Calculated properties

SiH(NMe2)3 adsorbed on hydroxylated hexagonal La2O3(0001), with 10.0 OH per nm² (not dissociated, surface concentration 0.83E14 cm-2) was studied in HSE06-D3//r²SCAN+rVV10 (remark: not checked against measurements; one of several forms of this termination; the surface is metastable, as it has a lower form), where its energy of adsorption, negative when adsorption is favorable equals -1.21 eV.
CH3OH* on Ir(211) was studied in rev-vdW-DF2 (remark: this method missed its lab check), where its Ead (negative = bound) equals -0.92 eV and its formation energy referenced to gas-phase CH4, H2O and H2 equals 0.26 eV.
atomic Cl adsorbed on α-cristobalite SiO2(101) with 4.9 Si-CH3 per nm² (0.61/nm² coverage) was studied in ωB97M-V//r²SCAN+rVV10 (remark: not checked against measurements; at best metastable, as a reacted form is lower in r2SCAN+rVV10), where its energy of adsorption, negative when adsorption is favorable equals 0.03 eV and its binding energy relative to ½ Cl2 (negative = more stable than ½ Cl2) equals 1.28 eV.
AlH2F(ads) on NiAl(110) with Al/Ni termination was studied in r²SCAN+rVV10//rev-vdW-DF2 (remark: the same calculation in rev-vdW-DF2 missed its lab check), where its Ead (negative = bound) equals -2.41 eV and its formation energy (reference species: Al(s), HF(g), H2(g)) equals -2.74 eV.
ZrCp(NMe2)3 adsorbed on bare α-Al2O3(0001) (not dissociated, surface concentration 0.73E14 cm-2) was studied in rev-vdW-DF2//r²SCAN+rVV10 (remark: not checked against measurements; partly dissociated, with a bond stretched by over 18%; at best metastable, as a reacted form is lower in r2SCAN+rVV10), where its energy of adsorption, negative when adsorption is favorable equals -3.78 eV.
MeOH adsorbed on AlN(0001), with NH2 on three in four of the top Al atoms and NH3 on the rest (not dissociated, surface concentration 1.00E14 cm-2) was studied in HSE06-D3//r²SCAN+rVV10 (remark: not checked against measurements; the slab has an unscreened polarization field), where its energy of adsorption, negative when adsorption is favorable equals -0.41 eV.
Within rev-vdW-DF2//r²SCAN+rVV10, SiMe3(NMe2) adsorbed on hydroxylated bixbyite In2O3(111), with 3.4 bridging OH per nm² (not dissociated, surface concentration 0.56E14 cm-2) (remark: not checked against measurements) is found to have an energy of adsorption, negative when adsorption is favorable of -0.73 eV.
Al(C2H5)3* on Al-terminated θ-CuAl2(001) precovered by C2H5* at 4.1 nm⁻² (surface cell area 1.46 nm²) was studied in optB88-vdW//rev-vdW-DF2 (remark: the same calculation in rev-vdW-DF2 missed its lab check on clean surfaces; the surface itself rearranges), where its Ead (negative = bound) equals -0.86 eV.